single layer of SnS-type GeS, at -2% strain along the armchair axis with the other axis held, uniform polarization reversal at fixed lattice / LDA (remark: not checked against measurements) / ferroelectric switching barrier: 39.83 meV per 4-atom cell
single layer of SnS-type SnSe, at +4% strain along the zigzag axis with the other axis held, uniform polarization reversal at fixed lattice / r2SCAN+rVV10 (remark: not checked against measurements) / ferroelectric switching barrier: 45.36 meV per 4-atom cell
one-monolayer-thick SnS nanosheet adopting the SnS structure type, +1% equibiaxial strain, uniform 180° polarization switching, no cell relaxation / GGA-PBEsol (remark: not checked against measurements) / ferroelectric switching barrier: 4.01 meV per 4-atom cell
single layer of SnS-type GeSe, at +4% strain along the zigzag axis with the other axis held, uniform polarization reversal at fixed lattice / r2SCAN+rVV10 (remark: not checked against measurements) / ferroelectric switching barrier: 352.17 meV per 4-atom cell
single layer of SnS-type SnTe, -1% equibiaxial strain, uniform 180° polarization switching, no cell relaxation / HSE06 on r2SCAN+rVV10 geometries (remark: not checked against measurements; rough at this method's coarser settings; not at this method's own saddle) / ferroelectric switching barrier: 7.33 meV per 4-atom cell